Calculated properties

1. Si [Fd-3m, no. 227], (111) cleavage through a layer of substitutional S on Si sites, S coverage 1.95 atoms nm⁻² or 1 per 4 primitive 1×1 cells, no net cell charge, cleavage through a 2.36 Å interlayer gap: r²SCAN (remark: not checked against measurements) W_sep(with S) − W_sep(pure) per S atom for rigid cleavage -0.50 eV, peak tensile stress in unrelaxed cleavage 22.8 GPa, relative shift of the maximum traction from the pure-crystal value 2.4 %